We ran r2SCAN on MgNiPd₄Ga₂ [P4/mmm, #123] and found that its states at the Fermi level is 0.19 per eV per atom.

When Ca₄AgIn₁₂ [Im-3m, #229] is calculated with r2SCAN, the states at the Fermi level is 0.44 per eV per atom.

We ran r²SCAN+rVV10 on CuPdTe₄ [P2/m, #10] and found that its states at the Fermi level is 0.56 per eV per atom.

When SrRh3Al2 [P6/mmm] is calculated with r2SCAN, the states at the Fermi level is 0.43 per eV per atom.

We ran r2SCAN on Sr4GeSi3 [Pmm2] and found that its states at the Fermi level is 0.27 per eV per atom.

We ran r2SCAN on AcCrOSe₂ [C2/m, #12] and found that its states at the Fermi level is 0.081 per eV per atom.

We ran r2SCAN on Ni9Ge2S2 [I-4m2] and found that its states at the Fermi level is 0.55 per eV per atom.

When CaCuGa2Al [I-4m2] is calculated with r2SCAN, the states at the Fermi level is 0.36 per eV per atom.

We ran r2SCAN on YAu₂Ga₂ [I4/mmm, #139] and found that its states at the Fermi level is 0.44 per eV per atom.

When Nb₁₂ZnSn₃ [Pmmm, #47] is calculated with r2SCAN, the states at the Fermi level is 1.44 per eV per atom.

We ran r2SCAN on Hf₄C₂SbAs [P-6m2, #187] and found that its states at the Fermi level is 0.55 per eV per atom.

We ran r2SCAN on TaNb₂AlB₈ [P6/mmm, #191] and found that its states at the Fermi level is 0.25 per eV per atom.

We ran r2SCAN on MnNi₄Zn₅ [P4/mmm, #123] and found that its states at the Fermi level is 0.38 per eV per atom.

When CaGa [Cmcm, #63] is calculated with r2SCAN, the states at the Fermi level is 0.44 per eV per atom.

When ZrSiAs [P4/nmm, #129] is calculated with r2SCAN, the states at the Fermi level is 0.30 per eV per atom.

We ran r2SCAN on Ni₅Pt₂ [C2/m, #12] and found that its states at the Fermi level is 1.06 per eV per atom.

When MgPd₃Sb₂ [C2/m, #12] is calculated with r2SCAN, the states at the Fermi level is 0.37 per eV per atom.

When Fe5Ni7 [C2/m] is calculated with r2SCAN, the states at the Fermi level is 0.65 per eV per atom.

When BiRhSbO6 [P-31c] is calculated with r2SCAN, the states at the Fermi level is 0.50 per eV per atom.

When VCrRuSi [F-43m] is calculated with r2SCAN, the states at the Fermi level is 0.43 per eV per atom.

We ran r²SCAN+rVV10 on SrLa₄Te₆ [Cmcm, #63] and found that its states at the Fermi level is 0.36 per eV per atom.

We ran r2SCAN on Pt₂AuZn₆ [Immm, #71] and found that its states at the Fermi level is 0.28 per eV per atom.

When Y₈CN₃S₄ [R-3m, #166] is calculated with r2SCAN, the states at the Fermi level is 0.29 per eV per atom.

When Ag₄Au₅Ga [P-1, #2] is calculated with r2SCAN, the states at the Fermi level is 0.27 per eV per atom.